Computed values

rev-vdW-DF2 run on ZrNb2Te6 (No. 12) finished: formation energy = -0.6 eV/atom